Calculated properties

Compound	Symmetry	Method	Remark	m$_e$* [m0]
ZnInAlS$_4$	I$\bar{4}$, no. 82	HSE	-	0.25
Pb$_4$CdS$_5$	I4/m, no. 87	r²SCAN	-	0.23
CaCdVO4	Cm	r2SCAN+D3(BJ)	-	2.56
CsSnH	P2$_1$/m, no. 11	PBEsol+SOC	-	0.18
Sc$_2$In$_2$AlN$_5$	R$\bar{3}$m, no. 166	revTPSS	-	0.44
Cs$_2$NiPdCoS$_4$	C2/m, no. 12	r²SCAN	-	1.07
CsAuZnTe$_2$	Cmme, no. 67	r2SCAN+D4	doubtful	0.30
Pb$_4$ZnS$_5$	I$\bar{4}$m2, no. 119	PBEsol+U	-	0.56
Ag$_3$SO$_4$F	P$\bar{4}$3m, no. 215	GGA-PBEsol	-	0.41
Mg$_2$SiTe$_3$Se	Cm, no. 8	HLE16	-	1.10
PtTeI2	P21/m	rev-vdW-DF2	-	0.38
Mg2SrS3	P-3m1	TASK	-	0.48
Rb2AuBr	R3m	r²SCAN	-	0.41
Sr2ZnBiAs	Cmc21	r²SCAN	-	0.54
SrCa$_2$Zr$_3$N$_6$	C2/m, no. 12	LDA	doubtful	0.24
CuIn$_5$S$_4$Se$_4$	P$\bar{4}$2m, no. 111	GGA-PBEsol	doubtful: the gap is so narrow that the bands may be inverted	0.07
Li2MgCdAs2	P-4m2	TASK	-	0.19
Na$_2$YSbSe$_4$	P2/m, no. 10	TASK	-	0.36
Ba2SrPbTe4	P2/m	vdW-DF-cx	doubtful	0.26
RbIrS$_2$	R$\bar{3}$m, no. 166	HSE	-	0.37
SrCaSn	F$\bar{4}$3m, no. 216	LDA	-	0.46
Mg3HgS4	P-43m	PBEsol+D4	-	0.20
Sc$_2$ZnGeO$_6$	R3, no. 146	GGA-PBEsol	-	0.50
Al$_2$TeS	C2/m, no. 12	r2SCAN+D3(BJ)-ATM	-	0.46